r²SCAN gives monoclinic Zn₂Rb₆O₅ [C2/m] an electron effective mass of 0.41 m₀.